Calculated properties

compound  symmetry  system  theory  remark  magnetic moment per atom [μB/atom]
Fe$_{2}$PdNi$_{6}$  C2/m, #12  -  DFT-PBEsol  -  1.06
RuF2I2  Cmmm  -  rVV10+SOC  not the ground state  0.19
CrRuFe$_{2}$  P4/mmm, #123  under uniaxial strain of +0.8% in the [110] direction  AM05+SOC  doubtful  0.39
ScMn$_{2}$Ga$_{4}$  I4/mmm, #139  -  r²SCAN+rVV10  -  0.77
Ir3Co4  R3m  -1% uniaxial strain along [1-100]  DFT-PBEsol  -  0.95
CaUSi$_{4}$  Pmma, #51  -  DFT (r2SCAN)  not the ground state  0.37
cubic quadruple perovskite SrMn$_{7}$O$_{12}$  -  under biaxial strain of -1% in the (001) plane  DFT (r2SCAN)  -  1.35
C$_{10}$H$_{10}$FeN$_{4}$O$_{10}$  P-1, #2  at 1.5 GPa  r²SCAN+rVV10  -  0.11
Pt$_{7}$Ni  Fm-3m, #225  alternating spin-up and spin-down (111) planes  DFT (r2SCAN)  -  0.00
BaFe2Si  P63/mmc  -  DFT-PBEsol  doubtful  0.36
TiBr2Cl  Ama2  -  rVV10  -  0.06
ZrNbMn$_{2}$  P4/mmm, #123  -  DFT (LDA)  -  0.00
MnPd$_{8}$  I4/mmm, #139  alternating spin-up and spin-down (101) planes  DFT-PBEsol  -  0.00
TiMnTe$_{4}$  P-3m1, #164  under biaxial strain of +3% in the (0001) plane  BEEF-vdW  -  0.51
Pb$_{4}$TiRuO$_{8}$  Cmmm, #65  -  DFT-PBEsol  -  0.14
Ru$_{3}$Si  Fm-3m, #225  -  hybrid DFT (HSE06)  -  0.97